Computed values

rhombohedral GeHfO₃ [R3m] was studied in r²SCAN+D3(BJ), where its formation energy equals -2.7 eV atom⁻¹.